Compound  Symmetry  Theory  Plasma energy of the free electrons [eV]
trigonal Cd3Sc3CN  P3m1  r²SCAN+rVV10, from the optical spectrum  3.95
Rb4Te  R-3m  r²SCAN, from the optical spectrum  2.12